Relaxed structures from a DFT study of an adlayer of MoO3 on Mo(111)

They can include metastable forms and reference structures, such as a clean host or a free molecule. Learned potentials proposed many of the starting structures, and made any amorphous part.

A slab (Mo85O3), relaxed in rev-vdW-DF2 with the first 42 atoms held:
88
Lattice="11.7814 0 0 -5.8907 10.203 0 0 0 27.5" pbc="T T F"
Mo 9.257 0.486 6
Mo 1.683 1.943 6
Mo 5.891 3.401 6
Mo -1.683 4.859 6
Mo 2.525 6.316 6
Mo 6.732 7.774 6
Mo -0.841 9.231 6
Mo 6.732 0.972 6.909
Mo -0.841 2.429 6.909
Mo 3.366 3.887 6.909
Mo 7.574 5.344 6.909
Mo 0 6.802 6.909
Mo 4.208 8.26 6.909
Mo -3.366 9.717 6.909
Mo 0 0 7.818
Mo 4.208 1.458 7.818
Mo 8.415 2.915 7.818
Mo 0.842 4.373 7.818
Mo 5.049 5.83 7.818
Mo -2.525 7.288 7.818
Mo 1.683 8.745 7.818
Mo 9.257 0.486 8.727
Mo 1.683 1.943 8.727
Mo 5.891 3.401 8.727
Mo -1.683 4.859 8.727
Mo 2.525 6.316 8.727
Mo 6.732 7.774 8.727
Mo -0.841 9.231 8.727
Mo 6.732 0.972 9.636
Mo -0.841 2.429 9.636
Mo 3.366 3.887 9.636
Mo 7.574 5.344 9.636
Mo 0 6.802 9.636
Mo 4.208 8.26 9.636
Mo -3.366 9.717 9.636
Mo 0 0 10.545
Mo 4.208 1.458 10.545
Mo 8.415 2.915 10.545
Mo 0.842 4.373 10.545
Mo 5.049 5.83 10.545
Mo -2.525 7.288 10.545
Mo 1.683 8.745 10.545
Mo 9.26 0.488 11.464
Mo 1.681 1.944 11.466
Mo 5.897 3.403 11.466
Mo -1.68 4.856 11.465
Mo 2.524 6.311 11.466
Mo 6.728 7.778 11.464
Mo -0.842 9.231 11.458
Mo 6.73 0.965 12.406
Mo -0.843 2.425 12.401
Mo 3.363 3.883 12.398
Mo 7.571 5.338 12.397
Mo -0.002 6.8 12.407
Mo 4.209 8.255 12.395
Mo -3.366 9.714 12.406
Mo 4.204 1.457 13.253
Mo 8.406 2.908 13.288
Mo 0.834 4.379 13.289
Mo 5.044 5.828 13.293
Mo -2.53 7.285 13.25
Mo 1.68 8.743 13.253
Mo -5.885 10.201 13.291
Mo 9.252 0.452 14.274
Mo 1.703 1.957 14.282
Mo 5.853 3.378 14.282
Mo -1.716 4.874 14.278
Mo 2.52 6.35 14.287
Mo 6.757 7.753 14.28
Mo -0.844 9.225 14.268
Mo 6.747 0.98 15.022
Mo -0.849 2.424 15.009
Mo 3.351 3.898 15.021
Mo 7.559 5.328 15.02
Mo -0.005 6.778 15.026
Mo 4.217 8.257 15.021
Mo -3.388 9.719 15.026
Mo -0.002 0.006 15.74
Mo 8.414 2.898 15.738
Mo 0.818 4.37 15.737
Mo 5.041 5.827 15.739
Mo 4.179 1.482 15.841
Mo -2.561 7.258 15.85
Mo 1.709 8.734 15.847
Mo -0.853 9.225 17.129
O 4.468 0.698 17.647
O 0.886 8.887 17.648
O -2.013 7.89 17.652

A slab (Mo85O3), relaxed in rev-vdW-DF2 with the first 42 atoms held:
88
Lattice="11.7814 0 0 -5.8907 10.203 0 0 0 27.5" pbc="T T F"
Mo 9.257 0.486 6
Mo 1.683 1.943 6
Mo 5.891 3.401 6
Mo -1.683 4.859 6
Mo 2.525 6.316 6
Mo 6.732 7.774 6
Mo -0.841 9.231 6
Mo 6.732 0.972 6.909
Mo -0.841 2.429 6.909
Mo 3.366 3.887 6.909
Mo 7.574 5.344 6.909
Mo 0 6.802 6.909
Mo 4.208 8.26 6.909
Mo -3.366 9.717 6.909
Mo 0 0 7.818
Mo 4.208 1.458 7.818
Mo 8.415 2.915 7.818
Mo 0.842 4.373 7.818
Mo 5.049 5.83 7.818
Mo -2.525 7.288 7.818
Mo 1.683 8.745 7.818
Mo 9.257 0.486 8.727
Mo 1.683 1.943 8.727
Mo 5.891 3.401 8.727
Mo -1.683 4.859 8.727
Mo 2.525 6.316 8.727
Mo 6.732 7.774 8.727
Mo -0.841 9.231 8.727
Mo 6.732 0.972 9.636
Mo -0.841 2.429 9.636
Mo 3.366 3.887 9.636
Mo 7.574 5.344 9.636
Mo 0 6.802 9.636
Mo 4.208 8.26 9.636
Mo -3.366 9.717 9.636
Mo 0 0 10.545
Mo 4.208 1.458 10.545
Mo 8.415 2.915 10.545
Mo 0.842 4.373 10.545
Mo 5.049 5.83 10.545
Mo -2.525 7.288 10.545
Mo 1.683 8.745 10.545
Mo 9.249 0.489 11.469
Mo 1.679 1.952 11.466
Mo 5.897 3.406 11.472
Mo -1.682 4.851 11.471
Mo 2.524 6.317 11.475
Mo 6.726 7.766 11.465
Mo -0.833 9.23 11.464
Mo -3.368 9.713 12.288
Mo 6.727 0.973 12.402
Mo -0.847 2.418 12.402
Mo 3.366 3.879 12.403
Mo 7.579 5.342 12.404
Mo -0.005 6.795 12.405
Mo 4.205 8.261 12.405
Mo 4.189 1.438 13.258
Mo 8.411 2.915 13.31
Mo 0.832 4.377 13.309
Mo 5.038 5.824 13.308
Mo -2.536 7.306 13.256
Mo 1.685 8.742 13.308
Mo -5.873 10.195 13.26
Mo 1.675 1.94 14.202
Mo 6.722 7.768 14.203
Mo -0.844 9.228 14.2
Mo 9.286 0.476 14.273
Mo 5.856 3.369 14.269
Mo -1.703 4.889 14.277
Mo 2.517 6.314 14.284
Mo 6.692 0.975 15.03
Mo -0.838 2.392 15.032
Mo 3.367 3.837 15.039
Mo 7.586 5.37 15.032
Mo -0.051 6.812 15.04
Mo 4.232 8.286 15.044
Mo -3.374 9.709 14.951
Mo 8.402 2.912 15.746
Mo 0.823 4.374 15.743
Mo 5.036 5.813 15.742
Mo 1.684 8.748 15.745
Mo 4.201 1.46 15.92
Mo -2.533 7.277 15.921
Mo 5.872 10.202 15.925
Mo -3.377 9.716 17.424
O 3.71 0.899 17.736
O -2.782 7.984 17.735
O -5.177 10.062 17.739

A slab (Mo85O3), relaxed in rev-vdW-DF2 with the first 42 atoms held:
88
Lattice="11.7814 0 0 -5.8907 10.203 0 0 0 27.5" pbc="T T F"
Mo 9.257 0.486 6
Mo 1.683 1.943 6
Mo 5.891 3.401 6
Mo -1.683 4.859 6
Mo 2.525 6.316 6
Mo 6.732 7.774 6
Mo -0.841 9.231 6
Mo 6.732 0.972 6.909
Mo -0.841 2.429 6.909
Mo 3.366 3.887 6.909
Mo 7.574 5.344 6.909
Mo 0 6.802 6.909
Mo 4.208 8.26 6.909
Mo -3.366 9.717 6.909
Mo 0 0 7.818
Mo 4.208 1.458 7.818
Mo 8.415 2.915 7.818
Mo 0.842 4.373 7.818
Mo 5.049 5.83 7.818
Mo -2.525 7.288 7.818
Mo 1.683 8.745 7.818
Mo 9.257 0.486 8.727
Mo 1.683 1.943 8.727
Mo 5.891 3.401 8.727
Mo -1.683 4.859 8.727
Mo 2.525 6.316 8.727
Mo 6.732 7.774 8.727
Mo -0.841 9.231 8.727
Mo 6.732 0.972 9.636
Mo -0.841 2.429 9.636
Mo 3.366 3.887 9.636
Mo 7.574 5.344 9.636
Mo 0 6.802 9.636
Mo 4.208 8.26 9.636
Mo -3.366 9.717 9.636
Mo 0 0 10.545
Mo 4.208 1.458 10.545
Mo 8.415 2.915 10.545
Mo 0.842 4.373 10.545
Mo 5.049 5.83 10.545
Mo -2.525 7.288 10.545
Mo 1.683 8.745 10.545
Mo -0.843 9.235 11.442
Mo 9.257 0.48 11.463
Mo 1.687 1.941 11.476
Mo 5.89 3.395 11.462
Mo -1.683 4.856 11.464
Mo 2.516 6.321 11.473
Mo 6.727 7.776 11.464
Mo 6.726 0.962 12.387
Mo -0.84 2.433 12.387
Mo 3.364 3.885 12.393
Mo 7.568 5.335 12.386
Mo -0.02 6.796 12.395
Mo 4.211 8.258 12.395
Mo -3.369 9.696 12.397
Mo 4.194 1.442 13.306
Mo 8.412 2.898 13.286
Mo 0.824 4.392 13.305
Mo 5.044 5.828 13.287
Mo -2.535 7.281 13.272
Mo 1.667 8.733 13.307
Mo -5.875 10.199 13.304
Mo 9.279 0.49 14.239
Mo 1.691 1.945 14.244
Mo 5.887 3.41 14.248
Mo 2.506 6.321 14.241
Mo -0.871 9.199 14.213
Mo -1.71 4.902 14.281
Mo 6.769 7.761 14.279
Mo -0.835 2.432 15.006
Mo 3.368 3.907 15.011
Mo 7.534 5.295 15.007
Mo 4.214 8.264 15.006
Mo 6.739 0.973 15.059
Mo 0.003 6.765 15.154
Mo -3.415 9.723 15.153
Mo 5.027 5.83 15.74
Mo 11.711 0.022 15.774
Mo 4.24 1.49 15.808
Mo 8.423 2.882 15.753
Mo 0.833 4.315 15.767
Mo 1.71 8.806 15.814
Mo -2.645 7.156 15.946
Mo -0.991 9.066 16.736
O 3.366 0.117 16.996
O 0.473 7.731 16.991
O -2.19 7.68 17.647

A slab (Mo85O3), relaxed in rev-vdW-DF2 with the first 42 atoms held:
88
Lattice="11.7814 0 0 -5.8907 10.203 0 0 0 27.5" pbc="T T F"
Mo 9.257 0.486 6
Mo 1.683 1.943 6
Mo 5.891 3.401 6
Mo -1.683 4.859 6
Mo 2.525 6.316 6
Mo 6.732 7.774 6
Mo -0.841 9.231 6
Mo 6.732 0.972 6.909
Mo -0.841 2.429 6.909
Mo 3.366 3.887 6.909
Mo 7.574 5.344 6.909
Mo 0 6.802 6.909
Mo 4.208 8.26 6.909
Mo -3.366 9.717 6.909
Mo 0 0 7.818
Mo 4.208 1.458 7.818
Mo 8.415 2.915 7.818
Mo 0.842 4.373 7.818
Mo 5.049 5.83 7.818
Mo -2.525 7.288 7.818
Mo 1.683 8.745 7.818
Mo 9.257 0.486 8.727
Mo 1.683 1.943 8.727
Mo 5.891 3.401 8.727
Mo -1.683 4.859 8.727
Mo 2.525 6.316 8.727
Mo 6.732 7.774 8.727
Mo -0.841 9.231 8.727
Mo 6.732 0.972 9.636
Mo -0.841 2.429 9.636
Mo 3.366 3.887 9.636
Mo 7.574 5.344 9.636
Mo 0 6.802 9.636
Mo 4.208 8.26 9.636
Mo -3.366 9.717 9.636
Mo 0 0 10.545
Mo 4.208 1.458 10.545
Mo 8.415 2.915 10.545
Mo 0.842 4.373 10.545
Mo 5.049 5.83 10.545
Mo -2.525 7.288 10.545
Mo 1.683 8.745 10.545
Mo 2.52 6.324 11.447
Mo 9.259 0.481 11.465
Mo 1.685 1.94 11.463
Mo 5.889 3.4 11.467
Mo -1.692 4.866 11.466
Mo 6.738 7.773 11.466
Mo -0.838 9.225 11.472
Mo 6.733 0.969 12.396
Mo -0.844 2.424 12.386
Mo 3.357 3.889 12.397
Mo 7.578 5.34 12.399
Mo -0.003 6.784 12.396
Mo 4.201 8.252 12.399
Mo -3.364 9.707 12.394
Mo 4.199 1.465 13.286
Mo 8.41 2.92 13.289
Mo 0.822 4.374 13.262
Mo 5.048 5.83 13.267
Mo -2.508 7.279 13.314
Mo 1.668 8.724 13.303
Mo 5.89 10.187 13.286
Mo 1.656 1.951 14.25
Mo 2.52 6.281 14.241
Mo 9.256 0.506 14.255
Mo 5.88 3.43 14.26
Mo -1.627 4.846 14.292
Mo 6.723 7.733 14.265
Mo -0.836 9.228 14.252
Mo 6.726 0.994 15.008
Mo -0.856 2.4 15.013
Mo 3.356 3.865 15.025
Mo 7.578 5.342 15.024
Mo 4.212 8.273 15.038
Mo -3.367 9.712 15.006
Mo -0.034 6.798 15.159
Mo 4.187 1.45 15.734
Mo 8.399 2.919 15.738
Mo 5.891 10.188 15.745
Mo -2.581 7.304 15.774
Mo 1.728 8.799 15.788
Mo 0.803 4.249 15.922
Mo 5.038 5.835 15.877
Mo 2.424 6.188 16.906
O 0.86 7.399 16.985
O 4.138 5.971 17.619
O 1.243 4.829 17.663

A slab (Mo85O3), relaxed in rev-vdW-DF2 with the first 42 atoms held:
88
Lattice="11.7814 0 0 -5.8907 10.203 0 0 0 27.5" pbc="T T F"
Mo 9.257 0.486 6
Mo 1.683 1.943 6
Mo 5.891 3.401 6
Mo -1.683 4.859 6
Mo 2.525 6.316 6
Mo 6.732 7.774 6
Mo -0.841 9.231 6
Mo 6.732 0.972 6.909
Mo -0.841 2.429 6.909
Mo 3.366 3.887 6.909
Mo 7.574 5.344 6.909
Mo 0 6.802 6.909
Mo 4.208 8.26 6.909
Mo -3.366 9.717 6.909
Mo 0 0 7.818
Mo 4.208 1.458 7.818
Mo 8.415 2.915 7.818
Mo 0.842 4.373 7.818
Mo 5.049 5.83 7.818
Mo -2.525 7.288 7.818
Mo 1.683 8.745 7.818
Mo 9.257 0.486 8.727
Mo 1.683 1.943 8.727
Mo 5.891 3.401 8.727
Mo -1.683 4.859 8.727
Mo 2.525 6.316 8.727
Mo 6.732 7.774 8.727
Mo -0.841 9.231 8.727
Mo 6.732 0.972 9.636
Mo -0.841 2.429 9.636
Mo 3.366 3.887 9.636
Mo 7.574 5.344 9.636
Mo 0 6.802 9.636
Mo 4.208 8.26 9.636
Mo -3.366 9.717 9.636
Mo 0 0 10.545
Mo 4.208 1.458 10.545
Mo 8.415 2.915 10.545
Mo 0.842 4.373 10.545
Mo 5.049 5.83 10.545
Mo -2.525 7.288 10.545
Mo 1.683 8.745 10.545
Mo 2.519 6.313 11.447
Mo 9.262 0.487 11.463
Mo 1.684 1.949 11.464
Mo 5.889 3.398 11.466
Mo -1.678 4.865 11.471
Mo 6.736 7.772 11.469
Mo -0.846 9.231 11.465
Mo 6.727 0.974 12.39
Mo -0.838 2.427 12.393
Mo 3.363 3.885 12.399
Mo 7.578 5.341 12.395
Mo 0.002 6.814 12.396
Mo 4.197 8.251 12.397
Mo -3.361 9.704 12.391
Mo 4.199 1.462 13.292
Mo 8.409 2.915 13.292
Mo 0.834 4.396 13.303
Mo 5.047 5.825 13.267
Mo -2.504 7.288 13.312
Mo 1.667 8.744 13.266
Mo 5.883 10.186 13.279
Mo 9.225 0.48 14.245
Mo 2.53 6.338 14.242
Mo 1.668 1.906 14.25
Mo 5.885 3.44 14.273
Mo -1.673 4.858 14.251
Mo 6.73 7.732 14.261
Mo -0.788 9.225 14.287
Mo 6.715 1.008 15.012
Mo -0.85 2.405 15.003
Mo 3.35 3.856 15.043
Mo 7.583 5.33 15.026
Mo 4.213 8.268 15.021
Mo -3.371 9.704 15.008
Mo -0.027 6.816 15.161
Mo 4.17 1.446 15.747
Mo 8.41 2.916 15.744
Mo 5.889 10.187 15.734
Mo 0.865 4.291 15.794
Mo -2.573 7.313 15.769
Mo 5.042 5.822 15.872
Mo 1.69 8.864 15.916
Mo 2.483 6.461 16.908
O 0.578 5.917 16.981
O 4.146 6.002 17.618
O 1.89 8.161 17.659

A slab (Mo86O6), relaxed in rev-vdW-DF2 with the first 42 atoms held:
92
Lattice="11.7814 0 0 -5.8907 10.203 0 0 0 27.5" pbc="T T F"
Mo 9.257 0.486 6
Mo 1.683 1.943 6
Mo 5.891 3.401 6
Mo -1.683 4.859 6
Mo 2.525 6.316 6
Mo 6.732 7.774 6
Mo -0.841 9.231 6
Mo 6.732 0.972 6.909
Mo -0.841 2.429 6.909
Mo 3.366 3.887 6.909
Mo 7.574 5.344 6.909
Mo 0 6.802 6.909
Mo 4.208 8.26 6.909
Mo -3.366 9.717 6.909
Mo 0 0 7.818
Mo 4.208 1.458 7.818
Mo 8.415 2.915 7.818
Mo 0.842 4.373 7.818
Mo 5.049 5.83 7.818
Mo -2.525 7.288 7.818
Mo 1.683 8.745 7.818
Mo 9.257 0.486 8.727
Mo 1.683 1.943 8.727
Mo 5.891 3.401 8.727
Mo -1.683 4.859 8.727
Mo 2.525 6.316 8.727
Mo 6.732 7.774 8.727
Mo -0.841 9.231 8.727
Mo 6.732 0.972 9.636
Mo -0.841 2.429 9.636
Mo 3.366 3.887 9.636
Mo 7.574 5.344 9.636
Mo 0 6.802 9.636
Mo 4.208 8.26 9.636
Mo -3.366 9.717 9.636
Mo 0 0 10.545
Mo 4.208 1.458 10.545
Mo 8.415 2.915 10.545
Mo 0.842 4.373 10.545
Mo 5.049 5.83 10.545
Mo -2.525 7.288 10.545
Mo 1.683 8.745 10.545
Mo 5.887 3.409 11.443
Mo 6.731 7.762 11.441
Mo 9.241 0.495 11.47
Mo 1.684 1.948 11.461
Mo -1.69 4.858 11.462
Mo 2.535 6.321 11.487
Mo -0.847 9.225 11.469
Mo 6.715 0.958 12.387
Mo -0.843 2.436 12.37
Mo 3.365 3.864 12.39
Mo 7.561 5.339 12.388
Mo 0.007 6.804 12.379
Mo 4.21 8.274 12.384
Mo -3.39 9.713 12.371
Mo 11.773 0.006 13.257
Mo 4.184 1.429 13.261
Mo 8.379 2.911 13.31
Mo 0.866 4.374 13.295
Mo 5.032 5.826 13.34
Mo -2.538 7.289 13.3
Mo 1.685 8.764 13.315
Mo 9.286 0.48 14.23
Mo 5.846 3.342 14.196
Mo -1.654 4.851 14.206
Mo 2.539 6.323 14.206
Mo 6.702 7.801 14.184
Mo -0.871 9.255 14.24
Mo 1.684 1.896 14.256
Mo -0.854 2.495 14.974
Mo 0.017 6.787 14.991
Mo 6.726 0.921 15.137
Mo 3.313 3.862 15.144
Mo 7.575 5.334 15.114
Mo 4.177 8.316 15.129
Mo -3.409 9.681 15.111
Mo 8.43 2.983 15.834
Mo 0.78 4.403 15.77
Mo -2.522 7.196 15.821
Mo 1.616 8.712 15.791
Mo -0.087 0.186 15.941
Mo 4.1 1.339 15.937
Mo 5.112 5.816 15.92
Mo 5.764 3.229 16.732
Mo 6.632 7.982 16.731
O 7.218 1.875 16.981
O 4.151 4.42 16.987
O 4.689 7.476 16.974
O -3.286 8.651 16.972
O 4.556 1.836 17.632
O 6.035 9.724 17.63

A slab (Mo86O6), relaxed in rev-vdW-DF2 with the first 42 atoms held:
92
Lattice="11.7814 0 0 -5.8907 10.203 0 0 0 27.5" pbc="T T F"
Mo 9.257 0.486 6
Mo 1.683 1.943 6
Mo 5.891 3.401 6
Mo -1.683 4.859 6
Mo 2.525 6.316 6
Mo 6.732 7.774 6
Mo -0.841 9.231 6
Mo 6.732 0.972 6.909
Mo -0.841 2.429 6.909
Mo 3.366 3.887 6.909
Mo 7.574 5.344 6.909
Mo 0 6.802 6.909
Mo 4.208 8.26 6.909
Mo -3.366 9.717 6.909
Mo 0 0 7.818
Mo 4.208 1.458 7.818
Mo 8.415 2.915 7.818
Mo 0.842 4.373 7.818
Mo 5.049 5.83 7.818
Mo -2.525 7.288 7.818
Mo 1.683 8.745 7.818
Mo 9.257 0.486 8.727
Mo 1.683 1.943 8.727
Mo 5.891 3.401 8.727
Mo -1.683 4.859 8.727
Mo 2.525 6.316 8.727
Mo 6.732 7.774 8.727
Mo -0.841 9.231 8.727
Mo 6.732 0.972 9.636
Mo -0.841 2.429 9.636
Mo 3.366 3.887 9.636
Mo 7.574 5.344 9.636
Mo 0 6.802 9.636
Mo 4.208 8.26 9.636
Mo -3.366 9.717 9.636
Mo 0 0 10.545
Mo 4.208 1.458 10.545
Mo 8.415 2.915 10.545
Mo 0.842 4.373 10.545
Mo 5.049 5.83 10.545
Mo -2.525 7.288 10.545
Mo 1.683 8.745 10.545
Mo -0.842 9.236 11.448
Mo 9.253 0.473 11.465
Mo 1.695 1.938 11.475
Mo 5.883 3.397 11.467
Mo -1.687 4.863 11.464
Mo 2.525 6.327 11.477
Mo 6.726 7.769 11.468
Mo -0.84 2.431 12.289
Mo 6.728 0.966 12.386
Mo 3.361 3.888 12.394
Mo 7.567 5.332 12.383
Mo -0.015 6.792 12.392
Mo 4.213 8.257 12.401
Mo -3.372 9.695 12.393
Mo 0.01 0.018 13.267
Mo 4.198 1.44 13.322
Mo 8.434 2.891 13.257
Mo 0.813 4.378 13.266
Mo 5.044 5.827 13.305
Mo -2.54 7.285 13.28
Mo 1.664 8.73 13.322
Mo 9.271 0.488 14.179
Mo 1.682 1.947 14.181
Mo 5.928 3.398 14.23
Mo -1.707 4.887 14.206
Mo 2.479 6.28 14.229
Mo -0.873 9.193 14.197
Mo 6.743 7.791 14.263
Mo -0.84 2.433 14.96
Mo 3.34 3.912 15.014
Mo 7.544 5.26 15.01
Mo 4.229 8.289 15.018
Mo 6.756 0.995 15.078
Mo 0.021 6.729 15.173
Mo -3.449 9.73 15.165
Mo 5.026 5.82 15.74
Mo 4.251 1.491 15.813
Mo 1.698 8.794 15.816
Mo 8.392 2.882 15.931
Mo 0.827 4.334 15.939
Mo -2.656 7.159 15.924
Mo 5.848 10.195 15.94
Mo -0.998 9.066 16.728
O 3.367 0.126 16.99
O 0.458 7.728 16.997
Mo -0.871 2.42 17.447
O -2.199 7.684 17.622
O -0.31 0.676 17.747
O 9.12 2.779 17.751
O 0.363 3.775 17.75

A slab (Mo86O6), relaxed in rev-vdW-DF2 with the first 42 atoms held:
92
Lattice="11.7814 0 0 -5.8907 10.203 0 0 0 27.5" pbc="T T F"
Mo 9.257 0.486 6
Mo 1.683 1.943 6
Mo 5.891 3.401 6
Mo -1.683 4.859 6
Mo 2.525 6.316 6
Mo 6.732 7.774 6
Mo -0.841 9.231 6
Mo 6.732 0.972 6.909
Mo -0.841 2.429 6.909
Mo 3.366 3.887 6.909
Mo 7.574 5.344 6.909
Mo 0 6.802 6.909
Mo 4.208 8.26 6.909
Mo -3.366 9.717 6.909
Mo 0 0 7.818
Mo 4.208 1.458 7.818
Mo 8.415 2.915 7.818
Mo 0.842 4.373 7.818
Mo 5.049 5.83 7.818
Mo -2.525 7.288 7.818
Mo 1.683 8.745 7.818
Mo 9.257 0.486 8.727
Mo 1.683 1.943 8.727
Mo 5.891 3.401 8.727
Mo -1.683 4.859 8.727
Mo 2.525 6.316 8.727
Mo 6.732 7.774 8.727
Mo -0.841 9.231 8.727
Mo 6.732 0.972 9.636
Mo -0.841 2.429 9.636
Mo 3.366 3.887 9.636
Mo 7.574 5.344 9.636
Mo 0 6.802 9.636
Mo 4.208 8.26 9.636
Mo -3.366 9.717 9.636
Mo 0 0 10.545
Mo 4.208 1.458 10.545
Mo 8.415 2.915 10.545
Mo 0.842 4.373 10.545
Mo 5.049 5.83 10.545
Mo -2.525 7.288 10.545
Mo 1.683 8.745 10.545
Mo 9.263 0.481 11.462
Mo 1.682 1.947 11.468
Mo 5.89 3.407 11.462
Mo -1.677 4.857 11.47
Mo 2.52 6.314 11.469
Mo 6.731 7.774 11.463
Mo -0.846 9.226 11.461
Mo 6.73 0.969 12.287
Mo -0.845 2.431 12.396
Mo 3.36 3.876 12.396
Mo 7.574 5.343 12.404
Mo 0.006 6.798 12.396
Mo 4.207 8.251 12.403
Mo -3.372 9.714 12.405
Mo 4.222 1.448 13.257
Mo 8.396 2.898 13.255
Mo 0.838 4.371 13.315
Mo 5.044 5.833 13.27
Mo -2.532 7.284 13.271
Mo 1.676 8.766 13.257
Mo 5.891 10.199 13.271
Mo 9.276 0.494 14.19
Mo 5.863 3.414 14.191
Mo -0.851 9.199 14.189
Mo 1.689 1.92 14.26
Mo -1.713 4.851 14.256
Mo 2.527 6.333 14.259
Mo 6.729 7.768 14.263
Mo 6.722 0.964 14.944
Mo -0.882 2.445 15.025
Mo 3.359 3.847 15.024
Mo 7.588 5.279 15.04
Mo 0.024 6.819 15.027
Mo 4.138 8.265 15.041
Mo -3.332 9.76 15.042
Mo 0.832 4.369 15.749
Mo 11.763 0.023 15.845
Mo 5.012 5.81 15.849
Mo -2.512 7.27 15.846
Mo 4.189 1.443 15.911
Mo 8.394 2.923 15.908
Mo 1.685 8.743 15.913
Mo 6.719 7.773 17.121
Mo 6.717 0.97 17.421
O 5.559 6.434 17.645
O -3.321 7.439 17.643
O 6.142 9.447 17.645
O 4.919 1.315 17.724
O 7.913 2.357 17.722
O 1.425 9.443 17.724

A slab (Mo86O6), relaxed in rev-vdW-DF2 with the first 42 atoms held:
92
Lattice="11.7814 0 0 -5.8907 10.203 0 0 0 27.5" pbc="T T F"
Mo 9.257 0.486 6
Mo 1.683 1.943 6
Mo 5.891 3.401 6
Mo -1.683 4.859 6
Mo 2.525 6.316 6
Mo 6.732 7.774 6
Mo -0.841 9.231 6
Mo 6.732 0.972 6.909
Mo -0.841 2.429 6.909
Mo 3.366 3.887 6.909
Mo 7.574 5.344 6.909
Mo 0 6.802 6.909
Mo 4.208 8.26 6.909
Mo -3.366 9.717 6.909
Mo 0 0 7.818
Mo 4.208 1.458 7.818
Mo 8.415 2.915 7.818
Mo 0.842 4.373 7.818
Mo 5.049 5.83 7.818
Mo -2.525 7.288 7.818
Mo 1.683 8.745 7.818
Mo 9.257 0.486 8.727
Mo 1.683 1.943 8.727
Mo 5.891 3.401 8.727
Mo -1.683 4.859 8.727
Mo 2.525 6.316 8.727
Mo 6.732 7.774 8.727
Mo -0.841 9.231 8.727
Mo 6.732 0.972 9.636
Mo -0.841 2.429 9.636
Mo 3.366 3.887 9.636
Mo 7.574 5.344 9.636
Mo 0 6.802 9.636
Mo 4.208 8.26 9.636
Mo -3.366 9.717 9.636
Mo 0 0 10.545
Mo 4.208 1.458 10.545
Mo 8.415 2.915 10.545
Mo 0.842 4.373 10.545
Mo 5.049 5.83 10.545
Mo -2.525 7.288 10.545
Mo 1.683 8.745 10.545
Mo 1.683 1.955 11.442
Mo 9.249 0.481 11.462
Mo 5.89 3.393 11.456
Mo -1.675 4.862 11.472
Mo 2.518 6.311 11.463
Mo 6.738 7.77 11.463
Mo -0.848 9.238 11.478
Mo 6.733 0.974 12.404
Mo -0.835 2.406 12.379
Mo 3.367 3.876 12.396
Mo 7.574 5.341 12.392
Mo -0.001 6.805 12.391
Mo 4.198 8.252 12.372
Mo -3.383 9.713 12.38
Mo 4.196 1.448 13.306
Mo 8.438 2.913 13.253
Mo 0.835 4.359 13.302
Mo 5.043 5.807 13.252
Mo -2.543 7.303 13.305
Mo 1.669 8.751 13.289
Mo 5.883 10.191 13.264
Mo 1.683 1.895 14.196
Mo 5.915 3.401 14.225
Mo -1.676 4.832 14.214
Mo 2.548 6.338 14.235
Mo 6.684 7.795 14.249
Mo -0.886 9.255 14.234
Mo 9.286 0.502 14.261
Mo 6.757 0.967 15.026
Mo 7.599 5.36 15.005
Mo 0 6.827 14.998
Mo 4.153 8.217 14.989
Mo -0.852 2.426 15.131
Mo 3.354 3.897 15.087
Mo -3.39 9.668 15.138
Mo 1.646 8.76 15.743
Mo 0.883 4.41 15.799
Mo -2.527 7.207 15.763
Mo 8.431 2.913 15.868
Mo 5.03 5.829 15.861
Mo 5.745 10.063 15.931
Mo 4.205 1.523 15.986
Mo 1.533 1.744 16.735
O 2.911 0.306 16.974
O 0.021 3.028 16.976
Mo 5.944 3.434 17.164
O 0.297 0.387 17.631
O 7.711 3.132 17.665
O 5.381 5.121 17.671
O 4.896 2.079 17.783
